* Na₃BiO₄ in #13: r2SCAN + SOC valence spin splitting 0.00 meV, valence spin splitting coefficient α 0.00 eV Å, conduction spin splitting 0.00 meV, conduction spin splitting coefficient α 0.00 eV Å
* Li(O2)4 in R-3m: r²SCAN permittivity at 633 nm (ε1) 1.9, permittivity at 633 nm (ε2) 0.02
* La8Sc2In in C2/m: r²SCAN shear modulus 18.9 GPa, Young's modulus 46.9 GPa, Poisson ratio 0.24, density 5.93 g/cm³, hydrostatic bulk modulus 29.9 GPa, universal anisotropy index 0.77
* pyrite-type osmium diselenide: HSE06 calculated band gap 0.5 eV
* Ca₂V₂O₇(O₂) in #15: HSE06 sizes of the largest moments within atomic spheres (O) 0.56 μB
* C₈H₉NO₅S in #2: r2SCAN+rVV10 mean Bader basin volume (C) 8.4 Å³, mean Bader basin volume (H) 3.9 Å³, mean Bader basin volume (O) 16.9 Å³, mean Bader basin volume (N) 13.7 Å³, mean Bader basin volume (S) 23.2 Å³
* C₁₉H₁₂O₂S₂ in #15: r2SCAN+rVV10 hole mass (at 7° from c) 5.6 m_e, hole mass (at 7° from the normal to the bc plane) 6.5 m_e, hole mass (along b) 8.9 m_e
* Y₂ScZrSb₄ in #10: r2SCAN+rVV10 shear modulus 44.8 GPa, Young's modulus 112 GPa, Poisson ratio 0.25, density 6.15 g/cm³, hydrostatic bulk modulus 75.7 GPa, universal anisotropy index 1.3
* Ba₂CaAu₄Ga₃ in #115: r²SCAN electrons per atom (filled shells, Ba 5p) 6.0, band centre from the Fermi level (filled shells, Ba 5p) -13.78 eV, electrons per atom (filled shells, Au 5d) 9.7, band centre from the Fermi level (filled shells, Au 5d) -4.82 eV, electrons per atom (filled shells, Ga 4s) 1.6, band centre from the Fermi level (filled shells, Ga 4s) -6.07 eV
* Sr₂CaAu₆ in #191: r²SCAN width of hyperbolic range 0.19 eV, mean interband ε2 from 800 to 2500 nm 7.5
* HfCr2Al5 in I4/mmm: r²SCAN resistivity times mean free path along worst axis 28.7 ×10⁻¹⁶ Ω m²
* TiPd3Pt4 in I4/mmm: r²SCAN colour CIELAB (L*) 86, colour CIELAB (a*) 1, colour CIELAB (b*) 4, colour CIELAB (C*) 4